Formula, Symmetry, Functional, Linear thermal expansion coefficient α_c at 300 K calculated with a machine learning interatomic potential [10⁻⁶/K]
Sc2Zr3Sn3B, "P6_3/mcm, No. 193", "a learned potential, quasi-harmonic to first order, on a structure that the potential relaxed and DFT didn't", 12.5